Simulation summary

LaY4Ag in P4/mmm, no. 123
functional: SevenNet-0 (machine-learned potential)
elastic constant C44: 4.72 GPa
Poisson's ratio (Hill average): 0.422
longitudinal speed of sound in a polycrystal: 3.090 km/s
transverse speed of sound in a polycrystal: 1.132 km/s
elastic Debye temperature: 122.3 K

RbLaSeTe in R3m, no. 160
functional: PET-OMAD-S (machine-learned potential)
elastic constant C44: 16.15 GPa
Poisson's ratio (Hill average): 0.327
longitudinal speed of sound in a polycrystal: 2.942 km/s
transverse speed of sound in a polycrystal: 1.493 km/s
elastic Debye temperature: 150.5 K

LiZn2AlO4 in I-42m, no. 121
functional: MACE-MPA-0 (machine-learned potential)
elastic constant C44: 83.15 GPa
Poisson's ratio (Hill average): 0.310
longitudinal speed of sound in a polycrystal: 6.602 km/s
transverse speed of sound in a polycrystal: 3.465 km/s
elastic Debye temperature: 511.9 K

Ti4Ni3 in P6/mmm, no. 191
functional: PET-OMat-S (machine-learned potential)
elastic constant C44: 40.29 GPa
Poisson's ratio (Hill average): 0.309
longitudinal speed of sound in a polycrystal: 5.907 km/s
transverse speed of sound in a polycrystal: 3.108 km/s
elastic Debye temperature: 431.5 K

In2Al3P5 in R3m, no. 160
functional: PET-OMat-S (machine-learned potential)
elastic constant C44: 34.43 GPa
Poisson's ratio (Hill average): 0.272
Vickers hardness (empirical estimate): 5.848 GPa
longitudinal speed of sound in a polycrystal: 6.056 km/s
transverse speed of sound in a polycrystal: 3.392 km/s
elastic Debye temperature: 395.4 K

MgLiCuSnSe4 in I-4, no. 82
functional: PET-OMAD-S (machine-learned potential)
elastic constant C44: 20.98 GPa
highest zone-centre vibration of the computed cell: 363.1 cm⁻¹
energy of mixing from MgCu2SnSe4 and MgLi2SnSe4 in the I-4 structure: 7.864 meV/atom
Poisson's ratio (Hill average): 0.336
longitudinal speed of sound in a polycrystal: 3.812 km/s
transverse speed of sound in a polycrystal: 1.894 km/s

SrCo2Ga2 in I4/mmm, no. 139
functional: HSE06
elastic constant C44: 33.41 GPa
Poisson's ratio (Hill average): 0.194
longitudinal speed of sound in a polycrystal: 4.300 km/s
transverse speed of sound in a polycrystal: 2.649 km/s
elastic Debye temperature: 332.0 K

Na2CrSnI6 in R3, no. 146
functional: MACE-MPA-0 (machine-learned potential)
elastic constant C44: 9.59 GPa
Poisson's ratio (Hill average): 0.310
longitudinal speed of sound in a polycrystal: 2.572 km/s
transverse speed of sound in a polycrystal: 1.349 km/s
elastic Debye temperature: 133.9 K

K2LiP in R3m, no. 160
functional: PET-MAD-S 1.6 (machine-learned potential)
remark: doubtful: it relaxed to a cell whose proportions differ from the given one's by over 8%
elastic constant C44: 9.87 GPa
Poisson's ratio (Hill average): 0.182
longitudinal speed of sound in a polycrystal: 3.920 km/s
transverse speed of sound in a polycrystal: 2.445 km/s
elastic Debye temperature: 262.1 K

MgZn2Ga2O6 in R3m
functional: SevenNet-l3i5 (machine-learned potential)
elastic constant C44: 46.17 GPa
Poisson's ratio (Hill average): 0.362
longitudinal speed of sound in a polycrystal: 6.402 km/s
transverse speed of sound in a polycrystal: 2.974 km/s
elastic Debye temperature: 441.4 K

In2Al3P2Sb3 in R3m, no. 160
functional: PET-OMat-S (machine-learned potential)
elastic constant C44: 23.75 GPa
Poisson's ratio (Hill average): 0.281
Vickers hardness (empirical estimate): 3.927 GPa
longitudinal speed of sound in a polycrystal: 4.465 km/s
transverse speed of sound in a polycrystal: 2.463 km/s
elastic Debye temperature: 267.3 K

Tl2TeS4 in I4/m, no. 87
functional: PBEsol
elastic constant C44: 3.69 GPa
highest zone-centre vibration of the computed cell: 311.4 cm⁻¹
Poisson's ratio (Hill average): 0.254
longitudinal speed of sound in a polycrystal: 2.251 km/s
transverse speed of sound in a polycrystal: 1.292 km/s
elastic Debye temperature: 143.2 K